First-principles data

PBEsol gives HgKTe in C2/m, No. 12 (remark: doubtful) an ε_s of 19.
r²SCAN-L predicts that CaGePd3 in Imma, No. 74 has a calculated band gap of 0.0 eV.